Calculated properties

Crystal  Symmetry  Method  Elastic tensor component C44 [GPa]  Poisson's ratio (Voigt–Reuss–Hill average)  Polycrystalline longitudinal sound velocity [km/s]  Polycrystalline transverse sound velocity [km/s]  Debye temperature from elastic constants [K]
Au3Ag2  P4/m  PET-OMAD-S (machine-learned potential)  39.00  0.387  3.370  1.445  189.8